Computed values

crystal	symmetry	system	functional	remark	result
TaMoS2Te2	P-6m2	neutral Mo interstitial, 24-atom cell	rev-vdW-DF2	-	density of states within about 0.4 eV of the Fermi level 0.584 states/eV per atom
TaSi5C6	P3m1	-	r2SCAN	doubtful: the average over energy may be far from the value at the Fermi level itself, and can even change the other way	density of states within about 0.4 eV of the Fermi level 0.155 states/eV per atom
ZrMoW2Te8	Pm	-	optB88-vdW	-	density of states within about 0.4 eV of the Fermi level 0.502 states/eV per atom
Be4ReGa	F-43m	neutral C interstitial, 24-atom supercell	PBEsol	-	density of states within about 0.4 eV of the Fermi level 0.350 states/eV per atom
NbMoS4	P-6m2	N incorporated on the S sublattice (next to 3 Nb), 25% N doping, +3% biaxial strain in the (0001) plane	PBEsol	-	density of states within about 0.4 eV of the Fermi level 0.144 states/eV per atom
CuO	P4_2/mmc	-	r2SCAN+rVV10	doubtful: the average over energy may be far from the value at the Fermi level itself, and can even change the other way	density of states within about 0.4 eV of the Fermi level 0.572 states/eV per atom
HfMnCoNi	F-43m	Fe incorporated on the Co sublattice, 12.5% Fe doping	LDA	-	density of states within about 0.4 eV of the Fermi level 0.926 states/eV per atom; spin polarisation near the Fermi level -20.61 %; net spin moment of the cell 31.23 μB; largest spin moment on one atom 2.930 μB
MgAlB4	Immm	Cd incorporated on the Al sublattice, substitution level 1/4	LDA	-	density of states within about 0.4 eV of the Fermi level 0.169 states/eV per atom
inverse perovskite Ti3InC	-	Mg incorporated on the In sublattice, 12.5% Mg doping	PBEsol	-	density of states within about 0.4 eV of the Fermi level 0.690 states/eV per atom
gamma-Ir2Zn11	-	Ni incorporated on the Ir sublattice, substitution level 1/4	LAK	-	density of states within about 0.4 eV of the Fermi level 0.233 states/eV per atom
Au5CuSn6	P-3m1	-	PBEsol	doubtful	density of states within about 0.4 eV of the Fermi level 0.324 states/eV per atom
ScTaSe2Te2	P3m1	-	optB88-vdW	-	density of states within about 0.4 eV of the Fermi level 0.553 states/eV per atom
Hf2TiCN2	P3m1	F substituting for C, 1 in 4	vdW-DF2	-	density of states within about 0.4 eV of the Fermi level 0.348 states/eV per atom
Ir4Mn3Al	Im-3m	Si incorporated on the Mn sublattice, substitution level 1/12	r2SCAN	-	density of states within about 0.4 eV of the Fermi level 0.453 states/eV per atom; spin polarisation near the Fermi level 95.23 %; net spin moment of the cell 45 μB; largest spin moment on one atom 3.729 μB
TaCrAlC	P-3m1	Ti incorporated on the Ta sublattice, 25% Ti doping	MS2	doubtful: the average over energy may be far from the value at the Fermi level itself, and can even change the other way	density of states within about 0.4 eV of the Fermi level 0.453 states/eV per atom
Mn6CuAlC2	P4/mmm	Li incorporated on the Mn sublattice (site 1 of 3), substitution level 1/24	r2SCAN	-	density of states within about 0.4 eV of the Fermi level 0.537 states/eV per atom; spin polarisation near the Fermi level -27.24 %; net spin moment of the cell 57.3 μB; largest spin moment on one atom 2.711 μB
TaWN2	Pmm2	O incorporated on the N sublattice (next to 6 Ta), substitution level 1/12	PBE	-	density of states within about 0.4 eV of the Fermi level 0.438 states/eV per atom
BiInAsSb	R3m	neutral As-on-Bi antisite, 28-atom supercell	r2SCAN	-	density of states within about 0.4 eV of the Fermi level 0.476 states/eV per atom
Hf2Ti2CN3	R3m	Zr incorporated on the Hf sublattice (next to 6 N), 25% Zr doping	SCAN	-	density of states within about 0.4 eV of the Fermi level 0.329 states/eV per atom
Pt5Cu3Al2	C2/m	Zn incorporated on the Pt sublattice (next to 2 Al, 4 Cu and 6 Pt), 20% Zn doping	LDA	-	density of states within about 0.4 eV of the Fermi level 0.474 states/eV per atom
Ga5AlN4P2	P3m1	O incorporated on the N sublattice (site 4 of 4), 8.33% O doping	r2SCAN	-	density of states within about 0.4 eV of the Fermi level 0.066 states/eV per atom
Co2Ni2As3P	Pmm2	-	LDA	-	density of states within about 0.4 eV of the Fermi level 0.593 states/eV per atom; highest zone-centre vibration of the computed cell 364.2 cm⁻¹
Ru3MnO8	C2/m	-	PBE	-	density of states within about 0.4 eV of the Fermi level 0.610 states/eV per atom; spin polarisation near the Fermi level 6.01 %; largest spin moment on one atom 2.281 μB
HfTeS2	P2_1/m	-	PBE+D3(BJ)	-	density of states within about 0.4 eV of the Fermi level 0.105 states/eV per atom
VW2NbS8	Pmm2	As incorporated on the S sublattice (next to 2 Nb and 1 W), 6.25% As doping	optB88-vdW	doubtful: the average over energy may be far from the value at the Fermi level itself, and can even change the other way	density of states within about 0.4 eV of the Fermi level 0.502 states/eV per atom
LiSr4Mg	I422	In incorporated on the Li sublattice, substitution level 1/4	r2SCAN	-	density of states within about 0.4 eV of the Fermi level 1.043 states/eV per atom
TiWAl6	C2/m	-	PBEsol	-	density of states within about 0.4 eV of the Fermi level 0.301 states/eV per atom
Hf4C3N	Cmmm	-	PBE	-	density of states within about 0.4 eV of the Fermi level 0.169 states/eV per atom
AgAl5	C2/m	Pd incorporated on the Ag sublattice, substitution level 1/6	PBEsol	-	density of states within about 0.4 eV of the Fermi level 0.343 states/eV per atom
GaAl5As2P4	Cm	-	PBE	-	density of states within about 0.4 eV of the Fermi level 0.232 states/eV per atom; energy of mixing from GaAl5As6 and GaAl5P6 in the C2/m structure 6.818 meV/atom
AuPd3In	Cm	-	PBEsol	-	density of states within about 0.4 eV of the Fermi level 0.598 states/eV per atom
C15 LaRu2	Fd-3m	-	WC	-	density of states within about 0.4 eV of the Fermi level 1.452 states/eV per atom